Crystal  Space group  Method  Remark  ΔH_f [eV atom⁻¹]
Mg4PdAg2  #166  rev-vdW-DF2  doubtful: it includes the strain energy of another functional's geometry  -0.33